DFT results

formula, case, functional, remark, flat-lying to heaped or upright conversion energy [eV]
Al_6/θ-TaN(0001) with 1 ML NH occupying the next N sites, non-reacted adsorption configuration, r2SCAN+rVV10, "this method missed its lab check; rests on an intact structure that is metastable against reacting with the surface; the program warned about an electronic state; the slab's magnetism may be an artefact; the flat form may be barely stable, or a saddle; an idealized termination", -3.66